Computed values

compound & case & functional & remark & result \\
\hline
β-Si3N4(0001) with 6.0 NH2 and 6.0 NH per nm² & band of the symmetric N-C stretch of CH3 bonded to N (3 modes per cell) at the reacting site after the step N-H* + Hf(NMe2)4 → N-Hf(NMe2)3* + HNMe2, 1.5 nm² cell & rev-vdW-DF2 & the product may have lower forms & average length of the bonds undergoing the stretching vibration 1.454 Å \\
amorphous In-Ga-Zn oxide (In:Ga:Zn = 1:1:4) & Zn atom (with a share of the trapped electrons; neighbours O at 1.97, 2.05 and 2.07 Å; nearest metal Zn at 2.50 Å; 1.58 Å from the defect) at an O vacancy with one H 2.9 Å away (charge -1; as H on metal; the missing O was bonded to 4 Zn; the metals nearest to the vacant site are Zn at 1.1 Å, Zn at 1.6 Å, Zn at 2.2 Å, Zn at 3.2 Å and Zn at 3.3 Å) & LAK ΔSCF on r2SCAN geometries & not checked against measurements; a learned potential made the glass; metals trap two of the electrons, and in HSE06 such forms are almost never as stable as charge +1; includes a lasting rearrangement of the glass; without the cell's charged background, about 0.2 eV higher per unit of positive charge & E_B(Zn 2p) − ⟨E_B(Zn 2p, defect-free film)⟩ 0.04 eV \\
amorphous HfO2 surface with F at an areal density of 6.7 atoms/nm² & surface Hf atom (bonded to 5 F and 2 O; 1.7 Å below the adsorbate-free surface's top heavy atom) beside reacted XeF2 (split into Xe (with no bond to the surface) and 2 × F (on Hf)), coverage = 0.84/nm2 & PBEsol ΔSCF on r2SCAN+rVV10 geometries & its lab check passed, but had no case like this; one small patch, and a learned potential made the glass; the surface is metastable, as it has a lower form; other products may be lower; less sure for a transition metal in a compound & Hf 4f7/2 relative binding energy (substrate line set to zero) 1.98 eV \\
hafnon (HfSiO4) & nearest-neighbor Y(Hf)–P(Si) pair, charge +1, spin 1/2, about Cs symmetry, nucleus: P with 4 O at 1.53 to 1.54 Å, part of the defect, 5.28 Å from the atom with the most spin & HSE06 & - & local spin population from Voronoi analysis 0.000 electrons \\
CF4* → CF3* + F* on Ir(100) & - & rev-vdW-DF2 & - & TS C···F distance (bond cleavage) 2.36 Å; magnitude of the TS imaginary frequency with the slab atoms held fixed 103 cm^-1; net charge on the adsorbate at the saddle point (Bader partitioning) -0.44 e; ZPE(TS) − ZPE(reactant state) -0.09 eV \\
oxidation of the Si-H bond of Si(OSiH3)2(SiH3)-H by H2O2 in aqueous HCl-containing solution, Si(OSiH3)2(SiH3)-H modelling native SiOx on Si & 3 additional explicit water molecules, 1 M preassociated etchant, single-step oxidation & r2SCAN-D4/SMD//B3LYP-D4 & this method missed its lab check & ΔG of the reactant complex vs. separated reactants (25 °C) 32.0 kJ/mol; Gibbs free energy of activation relative to the separated reactants at 25 °C (Si–O and H–O forming, Si–H and O–O breaking, 2 H transferred) 85.1 kJ/mol; product-complex free energy at 25 °C, referenced to the free reactants -442.7 kJ/mol \\
non-crystalline Al2O3 confined between the (001) faces of two TaN electrodes & Al atom (bonded to 5 O at 1.76 to 2.12 Å; 5.0 Å into the amorphous Al2O3 from the electrode's outer plane) in a stack & r2SCAN & one small model of the interface; the stack has a lower, rebuilt form & ground-state QTAIM charge of Al 2.59 e; change in the atom's electron count on creating its core hole, for bands within about 1 eV of the Fermi level 0.04 \\
ZnO & nearest-neighbor v(Zn)–S(O) pair, charge -1, spin 1/2, about Cs symmetry, nucleus: O with 3 Zn at 1.90 Å, 2.99 Å from the atom with the most spin & DD-PBE0 on HSE06 geometries & this charge is never the stable one & Fermi contact hyperfine coupling a_iso of ¹⁷O -19.8 MHz; electron–nuclear dipolar coupling constant T for ¹⁷O (A∥ = A_iso + 2T) -16.6 MHz; ¹⁷O quadrupolar coupling constant C_Q 2.69 MHz; local spin population from Voronoi analysis 0.100 electrons \\